DFT results

Crystal & Space group & Case & Method & Remark & Result \\
\hline
CaLa3Pd2Zn4 & C2, monoclinic & - & DFT-PBEsol & - & atomic volume 21.9 Å3/atom \\
Ba3SrAg4Te6 & Cm, monoclinic & - & OFR2 & - & atomic volume 31.6 Å3/atom \\
NiAs-type TiAs & - & under +1.5% shear between [11-20] and [1-100] & rev-vdW-DF2 & - & density of states within about 0.2 eV of the Fermi energy 0.826 states/eV per atom; mean Fermi speed 2.900 10⁵ m/s; strain energy E_s 0.646 meV per atom; shear stress τ 0.776 GPa \\
AsSeCl & P3m1, trigonal & - & MS0 & doubtful: it includes the strain energy of another functional's geometry & formation energy -0.36 eV/atom \\